First-principles data

r²SCAN+D3(BJ) gives a Hf-for-La substitution (Hf_La) in LaPd₂Au [Pmma] (1 in 8) a DOS within ~0.4 eV of E_F of 0.382 states/eV per atom.